Calculated properties

ωB97M(2) with measured sublimation enthalpies predicts that the reaction RhH(PF3)4(g) + 4 O3(g) → Rh(s) + 4 POF3(g) + 1/2 H2(g) + 4 O2(g) (remark: the same calculation in ωB97M-V missed its lab check) has a heat of reaction at 298 K (ΔH) of -17.13 eV.
CCSD(T) with measured sublimation enthalpies predicts that the reaction Ru(C2H5)Cp(CO)2(g) + 19/3 O3(g) → Ru(s) + 7 CO2(g) + 2 CO(g) + 5 H2O(g) has a heat of reaction at 298 K (ΔH) of -50.80 eV.